Calculated properties

1. Ir (iridium) in Fm3̄m, cubic, (111) cleavage through a layer of interstitial H, hydrogen sheet concentration 15.63/nm², equivalent to 1 in each primitive planar cell, neutral supercell, split at an interlayer distance of 2.22 Å: r2SCAN meta-GGA rigid separation energy (at a rigid opening of 0.25 Å) 0.304 J/m², rigid separation energy (at a rigid opening of 0.32 Å) 0.433 J/m², rigid separation energy (at a rigid opening of 0.45 Å) 0.668 J/m², rigid separation energy (at a rigid opening of 0.65 Å) 0.972 J/m², rigid separation energy (at a rigid opening of 0.9 Å) 1.237 J/m², rigid separation energy (at a rigid opening of 1.4 Å) 1.518 J/m²
2. amorphous In-Zn oxide (In:Zn = 1:1), In atom (neighbours O at 2.11, 2.15, 2.26 and 2.28 Å; H at 1.76 Å; nearest metal Zn at 3.00 Å; 1.76 Å from the defect) at an O vacancy with one H 4.2 Å away (charge +1; as H on metal; the missing O was bonded to 3 In and 1 Zn; the metals nearest to the vacant site are In at 2.0 Å, In at 2.3 Å, In at 2.5 Å, Zn at 2.6 Å and Zn at 2.6 Å): r2SCAN meta-GGA (remark: not checked against measurements; a learned potential made the glass; without the cell's charged background, about 0.2 eV higher per unit of positive charge; with the core hole its sign may differ) initial-state In 1s binding-energy shift (relative to its element's mean in the defect-free film) 0.15 eV, initial-state In 1s binding-energy shift (relative to the same atom without the defect) 0.13 eV
3. P vacancy near the pseudomorphic In₀.₅Ga₀.₅As/InP(001) interface, InP side of interface 1, depth 5.2 Å, 4 In first neighbours: HISS (remark: one site in one model; the same calculation in HSE06 missed its lab check) transition level above valence band of In0.5Ga0.5As (+1/-1) 0.82 eV
4. bare GaSb(110) slab, etch step *GaCl + HCl(g) → *GaCl-Cl + H (on 1 Sb) (HCl splitting its H-Cl bond; once the site has reacted with 1 HCl), 1.58 nm² surface cell: r2SCAN+rVV10 (remark: not checked against measurements) adsorption energy before reaction (negative if bound) -0.64 eV
5. clean Si(001)-2×1, with its top two layers of Ge, band of the Ge-H stretch of GeH bonded to three Ge (one mode per cell) at the reacting site after the step AsH3(g) → AsH2* + H* (at the two atoms of one dimer (bare Ge and bare Ge)), 2.4 nm² cell: DFT (PBEsol) (remark: the product may have lower forms) mean length of the stretching bonds 1.548 Å
6. C vacancy near the interface of an Al₂O₃ layer on 4H-SiC(0001), distance 5.9 Å into the 4H-SiC layer from interface 2, 4H-SiC C-face (0001̄) / Al₂O₃, site with 4 bonds to Si: HSE06 hybrid DFT (remark: one site in one model; this method missed its lab check) isotropic Si-29 hyperfine coupling of the atom with the most spin (charge state +1) -174.7 MHz
7. NH₂/NH-terminated amorphous Si₃N₄ (4.3 NH₂/nm², 4.3 NH/nm²), gain peak (mostly the antisymmetric deformation of CH3 bonded to Si) in the infrared difference spectrum (after less before, reacting groups only, field normal to the surface, 20 cm-1 line width) of the step N-H* + SiMe3(NMe2) → N-SiMe3* + HNMe2, cell area 1.2 nm²: r2SCAN+rVV10 (remark: such values missed their lab check in r2SCAN+rVV10; one small patch, and a learned potential made the glass; the product may have lower forms) harmonic wavenumber 1454 cm-1
8. clean rutile SnO₂(110) slab, ordered monolayer of the phosphonic acid C6H2F5O3P (R-PO(OH)2 → RPO3H* + H*, R = pentafluorophenyl, H* on a surface anion), 3.11 × 10¹⁴ molecules/cm², 2 per cell: r2SCAN+rVV10 on rev-vdW-DF2 geometries (remark: this kind of calculation missed its lab check; sensitive to the slab's thickness; such changes were mostly too negative; protons moved, so the layer isn't quite the equation's product) change in work function on coating (the step in the vacuum level, with no band bending) -0.13 eV
9. F loss from MoF₆* to give MoF₅* and F* on the Si-terminated (112) facet of tetragonal-phase MoSi₂ already carrying 7.3 H adatoms per nm², surface cell area 1.24 nm²: harmonic transition-state theory on RPBE//rev-vdW-DF2 (remark: the surface itself rearranges; the layer rearranges into a higher form than its reference, and a lower one may exist; any barrier to entering the layer is left out; the saddle is mainly another motion than the bond's breaking; may be too fast, as any rise to the separated fragments isn't counted) log10 of the reaction probability per collision from the gas (300 °C, if the layer doesn't block it) 0.0
10. thermal ALD cycle MoO₂I₂ / purge / O₂ / purge for Mo on Mo(111), doses: 10 Pa for 2 s then 100 Pa for 10 s, with 5 s purges: a mean-field microkinetic model on optB88-vdW//rev-vdW-DF2 (worse than guessing on published processes) (remark: this model missed its lab check; a real surface may go on oxidising; saturation is unsure, as dense layers rebuild the surface; no growth of Mo, with solid MoO2 favoured; that may be false, as this functional puts deposition too far uphill) net Mo growth per cycle (100 °C) 0.00 atoms/nm², net Mo growth per cycle (200 °C) 0.00 atoms/nm²
11. wurtzite AlN co-doped with In (8.33% of cation sites) and Y (8.33% of cation sites), zero external stress, single Al₄₀In₄Y₄N₄₈ SQS cell, concerted ferroelectric switching via layered hexagonal geometry: DFT-LDA (remark: not checked against measurements) switching barrier 225.6 meV per formula unit, energy of the reversed state relative to the start, with the dopants left in place 4.9 meV per formula unit, spontaneous polarization (half the charge switched along c) 126.7 μC/cm²
12. gaseous Ru(NMe2)3, name: tris(dimethylamido)ruthenium: G0W0@ωB97X-D3(BJ)//ωB97X-D3(BJ) (remark: not checked against measurements) binding energy of occupied level 1 (counted from the highest, with levels of like energy grouped) 7.2 eV, binding energy of occupied level 2 (counted from the highest, with levels of like energy grouped) 7.3 eV, binding energy of occupied level 3 (counted from the highest, with levels of like energy grouped) 7.3 eV, binding energy of occupied level 4 (counted from the highest, with levels of like energy grouped) 7.8 eV, binding energy of occupied level 5 (counted from the highest, with levels of like energy grouped) 8.6 eV, binding energy of occupied level 6 (counted from the highest, with levels of like energy grouped) 11.7 eV
13. amorphous In-Ga oxide (In:Ga = 3:1), In atom (bonded to 6 O; 4.00 Å from the defect) at interstitial H (charge -1; as a hydroxyl; nearest metals In at 2.5 Å, In at 2.6 Å, In at 2.8 Å, In at 3.0 Å and In at 3.3 Å): LAK on r2SCAN geometries (remark: such values missed their lab check, which had only other elements; a learned potential made the glass; it may ionize in a larger cell; metals trap two of the electrons, and in HSE06 such forms are almost never as stable as charge +1) quadrupole coupling C_Q of ¹¹⁵In -125 MHz
14. clean (111)B surface of InAs with 2×2 reconstruction, reaction Ga(C2H5)3(g) → Ga(C2H5)2* + C2H5* (dissociative adsorption) at two atoms of one trimer (bare As and bare As), 1.92 nm² surface cell: RPBE//r2SCAN+rVV10 (remark: r2SCAN+rVV10 missed its lab check on barriers) activation barrier (from the adsorbed state) 1.06 eV, transition-state energy (relative to the separated reactants) 1.44 eV, overall barrier (largest rise from any state to a later one) 1.44 eV
15. amorphous Ga-Zn-O with Ga:Zn = 2:1, Ga atom (bonded to 5 O at 1.86 to 2.15 Å), undefected host, quenched structure no. 5: r2SCAN with semicore states (remark: such values missed their lab check; a learned potential made the glass) quadrupole coupling C_Q of ⁷¹Ga -8.7 MHz
16. diffusion of C toward the bulk at the stepped Rh(211) surface, C areal density 1.4 nm⁻², from the energetically preferred site in the top 2.15 Å to that 2.15–4.3 Å below the surface: BEEF-vdW + harmonic transition-state theory on rescaled rev-vdW-DF2 geometries and vibrations (remark: the same calculation in rev-vdW-DF2 missed its lab check) log10 of the rate constant in s⁻¹ (200 °C) -6.9, log10 of the rate constant in s⁻¹ (300 °C) -3.5, log10 of the rate constant in s⁻¹ (400 °C) -1.0
17. amorphous indium gallium zinc oxide with an atomic ratio of In:Ga:Zn = 2:3:1, O atom (neighbours Ga at 1.91 Å (which has 4 O), Zn at 2.08 Å (4 O), In at 2.25 Å (5 O), In at 2.31 Å (5 O); 2.26 Å from the defect) at an O vacancy (charge +2; the missing O was bonded to 1 In and 2 Ga; nearest metals In at 2.2 Å, Ga at 2.2 Å, Ga at 2.3 Å, In at 3.4 Å and Zn at 3.4 Å), broadening = 1 eV, energy calibrated to expt. ZnO peak: r2SCAN with a full core hole (remark: such values missed their lab check; a learned potential made the glass) onset of the O K-edge absorption (where the cross-section reaches 0.25 Mb) 531.84 eV, centroid of the O K-edge absorption (over 528 to 548 eV) 538.20 eV, peak energy of the O K-edge absorption (1st of 2 peaks) 534.5 eV, peak energy of the O K-edge absorption (2nd of 2 peaks) 538.2 eV
18. free-standing Hf₀.₅Zr₀.₅O₂ slab (parent phase: antipolar orthorhombic Pbca, orientation: (001), cation layers: 6), indexed on a 10.0 × 5.2 × 5.1 Å cell, Hf and Zr in alternate planes, bare, doped with 1 Ti for Hf per 53 Å² cell, dopants in the middle layers: r2SCAN+rVV10 (remark: not checked against measurements) mean effective coordination number of Ti 6.3, mean bond length of Ti 2.042 Å, mean Bader charge of Ti 2.35 e, mean change in the bond vectors far from the dopants 0.01 Å
19. cubic yttria, Hf_Y–Hᵢ, ground-state structure at each charge state q: DD-r2SCAN (remark: the pair may not be bound; not checked against measurements) relaxation volume (charge +2, Fermi level at the valence band top) -3.5 Å³, relaxation volume (charge +2, Fermi level at the conduction band bottom) 5.8 Å³, slope of the formation energy with tensile biaxial strain in the (001) plane (charge +2, Fermi level at the valence band top, minimum over orientations) 25 meV/%, slope of the formation energy with tensile biaxial strain in the (001) plane (charge +2, Fermi level at the valence band top, maximum over orientations) 48 meV/%, slope of the formation energy with tensile strain under uniaxial stress along [110] (charge +2, Fermi level at the valence band top, minimum over orientations) -8 meV/%, slope of the formation energy with tensile strain under uniaxial stress along [110] (charge +2, Fermi level at the valence band top, maximum over orientations) 36 meV/%
20. MoN (molybdenum mononitride) in Pnma, orthorhombic, hafnium diffusion by exchange with a vacancy, Mo-site substitution plus Mo vacancy, b < c < a cell convention: r2SCAN meta-GGA (remark: a structure wasn't relaxed in its final electronic state) Bader charge of Hf (in the lowest state) 2.22 e, magnetic moment of Hf (in the lowest state) 0 μB, relaxation volume (in the lowest state) -1.5 Å³, shortest Hf-N distance (in the lowest state) 2.14 Å
21. beta-gallium(III) oxide, Li_Ga–V_O, charge +2, spin 1, on the Ga site with 4 O at a mean 1.84 Å and the O site with 3 Ga at a mean 1.91 Å, about Cs symmetry, nucleus: Ga with 6 O at 1.92 to 2.06 Å, 2.02 Å from the atom with the most spin, mean of 2 alike: PBEsol on HSE06 geometries net spin on the atom (in its Voronoi cell) -0.005 electrons
22. (2×1)-reconstructed Ge(100) with SH/H-capped dimers (one of each per dimer), every SH on the same side of the row, etch step (*Ge)2(*GeH)Ge(SH) + HCl(g) → (*Ge)2GeCl(SH) + *GeH2 (HCl breaking the Ge-Ge dimer bond), the site Ge atom begins bonded to S at 2.26 Å and to Ge at 2.45, 2.46, 2.50 Å, 1.28 nm² lateral cell: RPBE//r2SCAN+rVV10 (remark: r2SCAN+rVV10 missed its lab check on barriers; a lower path may exist) activation barrier (from the adsorbed state) 1.59 eV, transition-state energy (relative to the separated reactants) 1.59 eV, reverse barrier 1.18 eV
23. interstitial W in p-OSG (SiCOH), CH3/Si = 2/3, q = 0 e, averaged over the simulation cells: HSE06 on r2SCAN geometries (remark: not checked against measurements; the glass is a bond-switching model; a saddle is unconfirmed; a lower path may be missing; charge or spin leaves the guest in some cells; an electronic state is unsure) barrier to migrate 10 Å from its lowest site 4.98 eV
24. baddeleyite (zirconium dioxide), Ti_Zr–V_O, charge +1, spin 1/2, on the O site with 3 Zr at a mean 2.09 Å, about C1 symmetry, nucleus: Zr with 6 O at 2.00 to 2.25 Å, 3.59 Å from the atom with the most spin: r2SCAN on HSE06 geometries (remark: not checked against measurements) quadrupole coupling eQVzz/h of ⁹¹Zr -49.9 MHz
25. clean Ta(110) surface, surface Ta atom (bonded to 10 Ta, and to 2 C of the adsorbate; 0.1 Å above the adsorbate-free surface's top heavy atom; one of 3 alike) beside the adsorbed product of the step RuCp2 → Ru(C5H5)* + C5H5*, adsorbed at an areal density of 0.81/nm²: r2SCAN ΔSCF on r2SCAN+rVV10 geometries (remark: its lab check passed, but had no case like this; the product may have lower forms) core-level Ta 4f7/2 binding energy (from the Fermi level, calibrated to one measured line) 22.23 eV, core-level Ta 4f7/2 binding-energy shift (relative to the substrate's own line) 0.66 eV, initial-state part of the Ta 4f7/2 shift (relative to the substrate's own line) 0.71 eV, final-state (screening) part of the Ta 4f7/2 shift (relative to the substrate's own line) -0.05 eV
26. α-cristobalite SiO2(101) with 4.9 single silanols per nm², band of the symmetric C-H stretch of CH3 bonded to C (4 modes per cell) at the reacting site after the step O-SiMe3* + [AlMe2(OiPr)]2 → O-Al2Me3(OiPr)2* + SiMe4 (earlier: SiMe3(NMe2) binds at O-H and loses NMe2 as HNMe2), 1.6 nm² cell: DFT (PBEsol) (remark: such values missed their lab check in r2SCAN+rVV10; the product may have lower forms) harmonic wavenumber (intensity-weighted mean) 2947 cm-1
27. near-interface O vacancy in HfO₂/GaN(0001), interface 1, GaN (0001) (Ga face)/amorphous HfO₂, d = 0.8 Å into the HfO₂: HISS (remark: one site in one model; shallow levels aren't counted; includes a wider rearrangement of the stack; a lower structure may be missing) stable charge with the Fermi level at the VBM of GaN 2 e, stable charge with the Fermi level at the CBM of GaN 0.00 e
28. wurtzite Al₀.₇₅Y₀.₂₅N(0001) sandwiched between short-circuited Zr-terminated ZrB₂(0001) electrodes, 8 cation planes thick, ordered alloy with zigzag chains of the rarer cation, AlB2-type ZrB2 strained to fit the film, abrupt single-domain model, at the interface that the polarization points toward: r2SCAN+rVV10 (remark: not checked against measurements; the electrode is strained by up to 5.6%) areal density of contacts from the film's Y to the electrode's Zr 8.1 per nm², shortest length of contacts from the film's Y to the electrode's Zr 3.34 Å, mean length of contacts from the film's Y to the electrode's Zr 3.34 Å
29. unsupported 6-cation-layer Hf₀.₅Zr₀.₅O₂ (1̄11) slab cleaved from the monoclinic P21/c phase, Hf and Zr in alternate planes, with 2 H2O taken up on each face, doped with 2 Gd for Hf and 1 O vacancy per 44 Å² cell, dopants in the outermost cation layer at the face with the higher vacuum level before doping: r2SCAN on r2SCAN+rVV10 geometries (remark: not checked against measurements; sensitive to the arrangement of H) change on doping in the vacuum-level step (face with the higher vacuum level before doping minus face with the lower vacuum level before doping) -1.52 eV
30. HfSiO₄ with an amorphous structure, reaction Si-O + HCl → Si-Cl + H-O of one molecule with one Si-O bond, at a representative 1.65 Å Si–O bond, with the attacked Si coordinated by 4 O, and the leaving O by 1 Si and 2 Hf at 95° and 127° to that bond: r2SCAN+rVV10 (remark: a learned potential made the glass; other bonds change too; the molecule splits at another bond first) zero-point correction to the reaction energy (from the free gas and the empty glass) 0.16 eV
31. ZnInGaO₄ (indium gallium zinc oxide) in R3m, rhombohedral, oxygen monovacancy (V_O), ordered structure, O site coordinated by 1 Ga and 3 In, neutral charge state, defect concentration 1×10²⁰ cm⁻³: r2SCAN + T-matrix and Boltzmann transport (remark: this method missed its lab check; the real, disordered material conducts heat much less well; a lower structure may have been missed; this charge state may not be the stable one) lattice thermal conductivity at 300 K (along c) 12.9 W/(m K)
32. Re in P63/mmc, La on Re's site at the I2 stacking fault on (0001): r2SCAN meta-GGA Bader charge of La (on the site nearest the fault plane) 0.94 e, distance from La to its nearest atom (on the site nearest the fault plane) 2.921 Å, Bader charge of La (far from the fault) 0.79 e, distance from La to its nearest atom (far from the fault) 2.877 Å, relaxation volume (far from the fault) 11.6 Å³